Calculated properties

GaAlAsSb in R3m, +1% biaxial strain in the (0001) plane | DFT (PBE) | elastic strain energy 1.773 meV/atom | half-trace of the in-plane stress tensor (compression negative) 1.101 GPa
Ga7AlP3As5 in Cm | PET-OMAD-S+D3(BJ) (machine-learned potential) | shear modulus (VRH average) 39.81 GPa | isotropic Young's modulus in the Voigt–Reuss–Hill (VRH) scheme 101.5 GPa
ScB<sub>3</sub>N<sub>4</sub> in #187 | PBE+D3(BJ) | ρ 2.535 g/cm^3 | avg. NN distance r<sub>NN</sub> 1.657 Å | unit-cell parameter a 2.870 Å | c-axis length 12.25 Å | average nearest-neighbor distance at the 3-coordinate Sc site 1.657 Å
SiGe in #194 | DFT (PBEsol) | mean density of states in a window of roughly ±0.2 eV centred on E<sub>F</sub> 0.346 states/eV per atom | average band velocity magnitude at E<sub>F</sub> 11.72 10⁵ m/s | relative energy vs. the I-4m2 polymorph 258.8 meV/atom
LaV<sub>2</sub>BiO<sub>6</sub> in #155 | DFT (PBEsol) | net magnetic moment μ 0.4 Bohr magnetons per atom
SiGe3 in P3m1 | DFT-LDA (remark: without LO-TO splitting) | highest-frequency Γ mode without LO–TO splitting 402 1/cm
MgPb in #51, +3% (001) biaxial strain, out-of-plane dimension fixed | revPBE | average band velocity magnitude at E<sub>F</sub> 10.90 10⁵ m/s
westerveldite (iron arsenide) | r2SCAN+rVV10 | net magnetic moment μ 0.0 Bohr magnetons per atom
Li2ClI in R-3m, -2.4% biaxial strain in the (10-10) plane | GW (G0W0 from PBE) | computed direct gap E<sub>g</sub>,dir 5.138 eV
CPb<sub>2</sub>O<sub>6</sub> in #5 | DFT (PBEsol) | ρ 8.274 g/cm^3 | avg. NN distance r<sub>NN</sub> 1.732 Å | unit-cell parameter a 8.480 Å | unit cell dimension b 3.925 Å | c-axis length 6.362 Å | conventional unit cell angle β 98.05 deg
Hf8C5 in R-3m | DFT-LDA | mean density of states in a window of roughly ±0.4 eV centred on E<sub>F</sub> 0.406 states/eV per atom
WSeTe, two-dimensional structure, both in-plane lattice constants changed by +4.8% | DFT (PBEsol) (remark: doubtful) | ionization energy 5.3 eV